Q: What does DFT (r2SCAN) give for Rb$_{2}$SiH$_{6}$ (Fm$\bar{3}$m)?
A: The G$_{VRH}$ is 10.71 GPa, the VRH-averaged elastic modulus E is 27.13 GPa, the elastic stiffness coefficient c$_{11}$ is 32.56 GPa, the elastic stiffness coefficient c$_{12}$ is 12.72 GPa and the elastic stiffness coefficient c$_{44}$ is 11.28 GPa.

Q: What does HISS give for KS$_{8}$ (potassium sulfide) (I4/mmm)?
A: The density of states N(E) averaged over approximately E$_{F}$ ± 0.2 eV is 0.492 states/eV per atom.

Q: What does HISS+SOC give for BaMg2AgAu (I4mm)?
A: The theoretical VBM–CBM gap is 0.00 eV.

Task: estimate the DFT-PBEsol result for the Ti-Ag-Al compound Ti$_{4}$AgAl$_{3}$ (I4/mmm).
Answer: lowest q = 0 optical phonon frequency ν$_{opt}$ (minus sign if imaginary) 123.0 cm-1, phonon-limited basal-plane resistivity at 300 K 19.66 μΩ·cm, phonon resistivity ρ$_{ph}$ parallel to c at T = 300 K 96.58 μΩ·cm, electron-phonon coupling strength λ 0.335 and average distance an electron travels between collisions at 300 K 5.350 nm

Q: What does hybrid DFT (HSE06) give for AgLi$_{2}$PSe$_{2}$S$_{2}$ (Fmm2)?
A: The theoretical VBM–CBM gap is 2.77 eV.

Q: What does DFT-PBEsol give for Ca$_{2}$PF (Pmmn)?
A: The lowest q = 0 optical phonon frequency ν$_{opt}$ (minus sign if imaginary) is 95.32 cm-1.

Task: estimate the HSE06@PBE result for K2PtCl4 (P4/mmm).
Answer: theoretical smallest direct gap 3.344 eV

Task: estimate the DFT (r2SCAN) result for MoWS6 (P4/n) (remark: doubtful: it relaxed to a cell whose proportions differ from the given one's by over 8%).
Answer: harmonic average of the effective mass of holes over crystal directions 2.423 mₑ